Simulation summary

Formula & System & Method & Remark & Transition level above valence band of monoclinic HfO2 (0/-1) [eV] & Transition level above valence band of monoclinic HfO2 (-1/-2) [eV] \\
\hline
an O vacancy with added 2 H near the interface of monoclinic HfO2(001) on amorphous SiO2 & 0.2 Å into the monoclinic HfO2 from interface 1 & HISS & one site in one model; a metastable level in HSE06; the same calculation in HSE06 missed its lab check & 6.05 & 5.62 \\